Simulation summary

| Crystal | Space group | System | Theory | Median group velocity vg of the heat carriers in the direction of maximum thermal conductivity [km/s] | Median lifetime of phonons carrying heat along the best-conducting direction [ps] |
|---|---|---|---|---|---|
| ferrous orthosilicate | Pnma, no. 62 | for T = 600 K | r2SCAN+U | 2.5 | 1.4 |